First-principles data

compound & symmetry & system & functional & result \\
\hline
BaCaRhGa & #160 & - & r2SCAN+rVV10 & monolayer thickness between outermost atomic centers 3.92 angstrom; strain ε of the layer when freed from the bulk 1.1 %; bulk layer spacing d 8.01 angstrom; shortest distance between atoms in adjacent layers 4.63 angstrom \\
Ba$_{3}$ZnNb$_{2}$O$_{9}$ & #164 & Li atom occupying a Zn lattice site, under the most favorable growth conditions for the defect & r2SCAN with HSE06 band edges & defect formation energy with E$_{F}$ halfway between the VBM and CBM -0.27 eV \\
SrNb$_{2}$V$_{2}$O$_{11}$ & #8 & - & r2SCAN & distance between the nearest vanadium and oxygen atoms 1.63 angstrom; distance between the nearest niobium and oxygen atoms 1.90 angstrom; distance between the nearest strontium and oxygen atoms 2.57 angstrom \\
stannite Ag$_{2}$CdGeSe$_{4}$ & #121 & N atom occupying a Se lattice site & DD-RSH-CAM & ε(0/-1) − E$_{v}$ 0.46 eV; E$_{c}$ − ε(0/-1) 0.73 eV \\